Simulation summary

Compound & Symmetry & Case & Theory & Remark & Ionization potential [eV] \\
\hline
Li$_{4}$IrO$_{4}$ (110) surface & I4/m & 10.1 Å film & PBEsol & not the ground state & 4.15 \\
Mo$_{2}$Se$_{3}$Te & C2/m & isolated sheet, 1 layer & OFR2 & doubtful & 5.41 \\
C$_{3}$NH$_{5}$Br & - & isolated sheet & TASK & - & 7.15 \\
Cs2Cd2OSe2 & C2/m & (010) surface, 6.5 Å film & r2SCAN+D4 & - & 4.51 \\
Nb$_{3}$TeI$_{7}$ & P3m1 & isolated sheet, 2 layers & TM & doubtful & 4.25 \\
Ca2Cu2AsSb & P-6m2 & (11-20) surface, 8.6 Å film & r2SCAN+rVV10 & - & 4.05 \\
YSeF (11$\bar{2}$0) surface & P6$_{3}$/mmc & 9.9 Å film & PBEsol & - & 6.28 \\
NaGaO2 & I-42d & (110) surface, 7.3 Å film & PBEsol & - & 5.73 \\
TlCdInBr$_{6}$ (11$\bar{2}$0) surface & P312 & 10.5 Å film & PBEsol & - & 6.89 \\
Rb$_{2}$AgCl$_{7}$ (010) surface & C2/m & 13.7 Å film & LDA & - & 6.74 \\
Ag$_{2}$TlAsS$_{4}$ (001) surface & I222 & 12.1 Å film & rSCAN & - & 5.49 \\
KTaO$_{3}$ (11$\bar{2}$0) surface & R$\bar{3}$ & 8.1 Å film & r2SCAN & - & 6.82 \\